Calculations on a sheet of ZrF4 in Ccce (2 layers) with AM05 yield a mean electron effective mass of 2.09 electron masses.

With mTASK, we obtain for Ga6NP3As2 in Pm (remark: doubtful: the gap is so narrow that the bands may be inverted) a mean electron effective mass of 0.09 electron masses.

Calculations on Sc2CF2 in P-3m1 with r2SCAN+rVV10 yield a mean electron effective mass of 0.65 electron masses.

With DFT (PBEsol), we obtain for Cs4Pb4I3Cl9 in Pm a mean electron effective mass of 0.84 electron masses.

With rVV10, we obtain for a two-dimensional crystal of InGa3Se3S in Pm (1L nanosheet) a mean electron effective mass of 0.18 electron masses.

Calculations on BaSr2LaRuZnO8 in Amm2 with r2SCAN meta-GGA (remark: doubtful) yield a mean electron effective mass of 1.90 electron masses.

Calculations on Rb2ZrBrCl5 in I4mm with r2SCAN meta-GGA (remark: doubtful) yield a mean electron effective mass of 1.86 electron masses.

With DFT-LDA, we obtain for a two-dimensional crystal of GaSe2 in P-1 (2-layer slab) a mean electron effective mass of 0.27 electron masses.

With r2SCAN meta-GGA, we obtain for Rb2MgCl2I2 in I4/mmm a mean electron effective mass of 0.42 electron masses.

Calculations on a two-dimensional crystal of CaSb2F12 in C2 (1L nanosheet) with r2SCAN+D3(BJ) yield a mean electron effective mass of 0.97 electron masses.

With TASK, we obtain for AgHg2BSe4 in I-4 a mean electron effective mass of 0.06 electron masses.

With optB88-vdW, we obtain for Hf2TiSiC4 in P3m1 a mean electron effective mass of 0.50 electron masses.

With TASK, we obtain for IrAsTe in Pca21 a mean electron effective mass of 0.89 electron masses.

Calculations on Al2SnTe in I-42d with DFT (PBEsol) (remark: doubtful) yield a mean electron effective mass of 0.17 electron masses.

Calculations on CaPb2Te3 in Immm with DFT (PBEsol) yield a mean electron effective mass of 0.16 electron masses.

Calculations on CaHgBr2 in R-3m with r2SCAN meta-GGA (remark: doubtful) yield a mean electron effective mass of 0.52 electron masses.

Calculations on TiCl2 in R3m with rVV10 yield a mean electron effective mass of 1.29 electron masses.

With r2SCAN meta-GGA, we obtain for Cd2SiGeP4 in I-4 a mean electron effective mass of 0.26 electron masses.

Calculations on MgCdZn2Se4 in Cm with r2SCAN+D3(BJ)-ATM yield a mean electron effective mass of 0.14 electron masses.

Calculations on Al3As2Sb in P63mc with HLE16 yield a mean electron effective mass of 0.13 electron masses.

Calculations on Zn8S6TeSe in Pm with DFT-LDA yield a mean electron effective mass of 0.14 electron masses.

Calculations on Mg2Ge2PSb2As in C2 with GLLB-SC yield a mean electron effective mass of 0.13 electron masses.

Calculations on AlHfNbO6 in P42nm with DFT (PBEsol) yield a mean electron effective mass of 1.15 electron masses.

Calculations on ZnPSeS2 in C2/m with mTASK yield a mean electron effective mass of 0.41 electron masses.